DFT results

Q: What does harmonic transition-state theory on r2SCAN+rVV10//rev-vdW-DF2 give for the reaction CuO* → Cu* + O* on Cu(111) (remark: the same calculation in rev-vdW-DF2 missed its lab check on barriers; the saddle has no imaginary mode on a rigid slab)?
A: The log₁₀ of the forward rate constant k$_f$ (s⁻¹) at 200 °C is 11.0, the log₁₀ of the forward rate constant k$_f$ (s⁻¹) at 300 °C is 11.2, the log₁₀ of the forward rate constant k$_f$ (s⁻¹) at 400 °C is 11.4 and the log10 k$_b$ (s⁻¹ per site, unit coverages) at 300 °C is 10.7.

Task: estimate the harmonic transition-state theory on r2SCAN+rVV10//rev-vdW-DF2 result for the reaction Cu(acac)* → Cu(CH3C(O)CHC(CH2)O)* + H* on Al-terminated θ-CuAl2(001) (acac: acetylacetonate) (remark: the same calculation in rev-vdW-DF2 missed its lab check on barriers; the surface itself rearranges).
Answer: log₁₀ of the forward rate constant k$_f$ (s⁻¹) at 200 °C -2.2, log₁₀ of the forward rate constant k$_f$ (s⁻¹) at 300 °C 0.6, log₁₀ of the forward rate constant k$_f$ (s⁻¹) at 400 °C 2.6 and log10 k$_b$ (s⁻¹ per site, unit coverages) at 300 °C 4.1

Task: estimate the harmonic transition-state theory on rev-vdW-DF2 result for the reaction Hacac* → acac* + H* on Ir(211) (Hacac: acetylacetone (enol), acac: acetylacetonate) (remark: this method missed its lab check on barriers).
Answer: log₁₀ of the forward rate constant k$_f$ (s⁻¹) at 200 °C 7.5, log₁₀ of the forward rate constant k$_f$ (s⁻¹) at 300 °C 8.5, log₁₀ of the forward rate constant k$_f$ (s⁻¹) at 400 °C 9.2, log10 k$_b$ (s⁻¹ per site, unit coverages) at 300 °C 1.8 and base-10 logarithm of the reactive sticking coefficient at 300 °C 0.0

Q: What does harmonic transition-state theory on rev-vdW-DF2 give for the loss of one H atom from adsorbed CCHCHCHCCH$_2$CH$_2$CHO to the Rh(111) surface, leaving CCHCHCHCCH$_2$CH$_2$CO* and H* (remark: this method missed its lab check on barriers)?
A: The log₁₀ of the forward rate constant k$_f$ (s⁻¹) at 200 °C is 13.0, the log₁₀ of the forward rate constant k$_f$ (s⁻¹) at 300 °C is 13.1, the log₁₀ of the forward rate constant k$_f$ (s⁻¹) at 400 °C is 13.1 and the log10 k$_b$ (s⁻¹ per site, unit coverages) at 300 °C is 6.0.

Task: estimate the harmonic transition-state theory on optB88-vdW//rev-vdW-DF2 result for the reaction ScCp2Cl* + AlI2* → ScCp2* + AlClI2* on Al/Sc-terminated Al3Sc(111) (remark: the same calculation in rev-vdW-DF2 missed its lab check on barriers).
Answer: log10 of the forward rate coefficient in s⁻¹ per surface site at 200 °C, for unit coverages of the reactants 9.1, log10 of the forward rate coefficient in s⁻¹ per surface site at 300 °C, for unit coverages of the reactants 9.7, log10 of the forward rate coefficient in s⁻¹ per surface site at 400 °C, for unit coverages of the reactants 10.2 and log10 k$_b$ (s⁻¹ per site, unit coverages) at 300 °C 10.5

Q: What does harmonic transition-state theory on optB88-vdW//rev-vdW-DF2 give for the reaction Ti(C2H5)Br3* → Ti(C2H4)Br3* + H* on Al-terminated Al3Ti(110) (remark: the same calculation in rev-vdW-DF2 missed its lab check on barriers)?
A: The log₁₀ of the forward rate constant k$_f$ (s⁻¹) at 200 °C is -2.1, the log₁₀ of the forward rate constant k$_f$ (s⁻¹) at 300 °C is 0.5, the log₁₀ of the forward rate constant k$_f$ (s⁻¹) at 400 °C is 2.3 and the log10 k$_b$ (s⁻¹ per site, unit coverages) at 300 °C is 3.0.

Q: What does harmonic transition-state theory on rev-vdW-DF2 give for loss of one H atom from adsorbed CH$_3$CHCHC to the surface, forming CH$_2$CHCHC* and H*, on Si-terminated Mo$_3$Si(110) (remark: this method missed its lab check on barriers)?
A: The log₁₀ of the forward rate constant k$_f$ (s⁻¹) at 200 °C is 2.0, the log₁₀ of the forward rate constant k$_f$ (s⁻¹) at 300 °C is 3.8, the log₁₀ of the forward rate constant k$_f$ (s⁻¹) at 400 °C is 5.1 and the log10 k$_b$ (s⁻¹ per site, unit coverages) at 300 °C is 7.6.

Q: What does harmonic transition-state theory on rev-vdW-DF2 give for hfac* + N$_2$H$_4$* → Hhfac* + NH$_2$NH* on Ru(0001) (Hhfac: hexafluoroacetylacetone (enol), hfac: hexafluoroacetylacetonate) (remark: this method missed its lab check on barriers; a lower minimum lies just before the saddle)?
A: The log10 of the forward rate coefficient in s⁻¹ per surface site at 200 °C, for unit coverages of the reactants is 9.7, the log10 of the forward rate coefficient in s⁻¹ per surface site at 300 °C, for unit coverages of the reactants is 10.2 and the log10 of the forward rate coefficient in s⁻¹ per surface site at 400 °C, for unit coverages of the reactants is 10.5.

Q: What does harmonic transition-state theory on RPBE//rev-vdW-DF2 give for the surface reaction CH$_3$CH(C)NCHCNC(CH$_2$)CH$_2$(ads) + O(ads) → CH$_3$CH(C)NCHCNC(CH)CH$_2$(ads) + OH(ads) on Ni(111)?
A: The log10 of the forward rate coefficient in s⁻¹ per surface site at 200 °C, for unit coverages of the reactants is -4.5, the log10 of the forward rate coefficient in s⁻¹ per surface site at 300 °C, for unit coverages of the reactants is -1.4, the log10 of the forward rate coefficient in s⁻¹ per surface site at 400 °C, for unit coverages of the reactants is 0.8 and the log10 k$_b$ (s⁻¹ per site, unit coverages) at 300 °C is 3.9.

Task: estimate the harmonic transition-state theory on r2SCAN+rVV10//rev-vdW-DF2 result for the surface reaction AlH(CH$_3$)$_2$* + TaF$_5$* ⟶ AlH(CH$_3$)$_2$F* + TaF$_4$* on the Al-terminated Al$_3$Ta(110) slab (remark: the same calculation in rev-vdW-DF2 missed its lab check on barriers).
Answer: log10 of the forward rate coefficient in s⁻¹ per surface site at 200 °C, for unit coverages of the reactants 5.2, log10 of the forward rate coefficient in s⁻¹ per surface site at 300 °C, for unit coverages of the reactants 6.7, log10 of the forward rate coefficient in s⁻¹ per surface site at 400 °C, for unit coverages of the reactants 7.7 and log10 k$_b$ (s⁻¹ per site, unit coverages) at 300 °C 3.4

Task: estimate the harmonic transition-state theory on optB88-vdW//rev-vdW-DF2 result for the reaction Al(EtCp)Cl* → AlCl* + (EtCp)* on Al-terminated RuAl(100) (remark: the same calculation in rev-vdW-DF2 missed its lab check on barriers; no saddle, and the path may rise further).
Answer: log₁₀ of the forward rate constant k$_f$ (s⁻¹) at 200 °C 9.7, log₁₀ of the forward rate constant k$_f$ (s⁻¹) at 300 °C 10.2, log₁₀ of the forward rate constant k$_f$ (s⁻¹) at 400 °C 10.4 and log10 k$_b$ (s⁻¹ per site, unit coverages) at 300 °C 10.3

Q: What does harmonic transition-state theory on RPBE//rev-vdW-DF2 give for the loss of one O atom from adsorbed CHCHO to the Co(0001) surface, leaving C$_2$H$_2$* and O*?
A: The log₁₀ of the forward rate constant k$_f$ (s⁻¹) at 200 °C is 5.2, the log₁₀ of the forward rate constant k$_f$ (s⁻¹) at 300 °C is 6.6, the log₁₀ of the forward rate constant k$_f$ (s⁻¹) at 400 °C is 7.6 and the log10 k$_b$ (s⁻¹ per site, unit coverages) at 300 °C is -1.7.

Q: What does harmonic transition-state theory on optB88-vdW//rev-vdW-DF2 give for the loss of one H atom from adsorbed SiH$_2$ to the W(110) surface, leaving SiH* and H* (remark: the same calculation in rev-vdW-DF2 missed its lab check on barriers)?
A: The log₁₀ of the forward rate constant k$_f$ (s⁻¹) at 200 °C is 12.7, the log₁₀ of the forward rate constant k$_f$ (s⁻¹) at 300 °C is 12.7, the log₁₀ of the forward rate constant k$_f$ (s⁻¹) at 400 °C is 12.7 and the log10 k$_b$ (s⁻¹ per site, unit coverages) at 300 °C is 9.4.

Q: What does harmonic transition-state theory on optB88-vdW//rev-vdW-DF2 give for the dissociation of adsorbed Ta(CH$_3$O)$_2$N into adsorbed Ta(CH$_3$O)$_2$ and adsorbed N on the N-terminated (10$\bar{1}$1) surface of ε-TaN (remark: the same calculation in rev-vdW-DF2 missed its lab check on barriers)?
A: The log₁₀ of the forward rate constant k$_f$ (s⁻¹) at 200 °C is -2.1, the log₁₀ of the forward rate constant k$_f$ (s⁻¹) at 300 °C is 0.6, the log₁₀ of the forward rate constant k$_f$ (s⁻¹) at 400 °C is 2.6 and the log10 k$_b$ (s⁻¹ per site, unit coverages) at 300 °C is 9.6.

Q: What does harmonic transition-state theory on RPBE//rev-vdW-DF2 give for the loss of one F atom from adsorbed SiF$_3$ to the Mo(321) surface, leaving SiF$_2$* and F*?
A: The log₁₀ of the forward rate constant k$_f$ (s⁻¹) at 200 °C is 11.2, the log₁₀ of the forward rate constant k$_f$ (s⁻¹) at 300 °C is 11.6, the log₁₀ of the forward rate constant k$_f$ (s⁻¹) at 400 °C is 11.8 and the log10 k$_b$ (s⁻¹ per site, unit coverages) at 300 °C is 4.7.

Task: estimate the harmonic transition-state theory on r2SCAN+rVV10//rev-vdW-DF2 result for the reaction cyclo[C(CCH3)CCHCHCH]* → cyclo[CCCHCHCH]* + CH3C* on Si-terminated CoSi2(111) (remark: the same calculation in rev-vdW-DF2 missed its lab check on barriers).
Answer: log₁₀ of the forward rate constant k$_f$ (s⁻¹) at 200 °C -0.5, log₁₀ of the forward rate constant k$_f$ (s⁻¹) at 300 °C 1.9, log₁₀ of the forward rate constant k$_f$ (s⁻¹) at 400 °C 3.7 and log10 k$_b$ (s⁻¹ per site, unit coverages) at 300 °C 7.4